DFT results

According to r2SCAN meta-GGA, a Ga atom (bonded to 4 O; 3.62 Å from the defect) at an O vacancy holding one H (charge +1; as H on metal; the missing O was bonded to 2 In and 2 Ga; nearest metals Ga at 1.8 Å, In at 2.1 Å, Ga at 2.3 Å, In at 2.5 Å and In at 3.6 Å) in a-InGaZnO4 cooled at a rate of 270 × 10¹² K/s (remark: not checked against measurements; a learned potential made the glass; without the cell's charged background, about 0.2 eV higher per unit of positive charge; with the core hole its sign may differ) has an initial-state contribution to the Ga 1s binding energy shift from the average over Ga atoms in the defect-free film of 0.65 eV and an initial-state contribution to the Ga 1s binding energy shift, referenced to the same atom with no defect present of 0.02 eV. At the r2SCAN+rVV10 level, a surface Cu atom (bonded to 9 Cu, and to F of the adsorbate; 0.1 Å above the adsorbate-free surface's top heavy atom; one of 2 alike) beside intact adsorbed HfF4 on uncovered (111) face of copper (coverage = 1.14/nm2) shows a smallest bond length d(Cu–Cu) of 2.51 Å, a longest Cu–Cu bond length of 2.57 Å and a d(Cu–F_ads) of 2.15 Å. According to r2SCAN with semicore states, a Ga atom (bonded to 6 O at 1.92 to 2.33 Å) in amorphous In-Ga-Zn oxide (In:Ga:Zn = 1:2:1) (defect-free, quenched sample 1) (remark: such values missed their lab check; a learned potential made the glass) has a ⁷¹Ga QCC (C_Q) of 22.0 MHz. According to r2SCAN on r2SCAN+rVV10 geometries, intact adsorbed AlBr3 on α-cristobalite SiO2(101) with 4.9 single silanols per nm² (coverage 0.61 per nm²) has a vacuum level with the adsorbate relative to that of the adsorbate-free surface of 0.51 eV.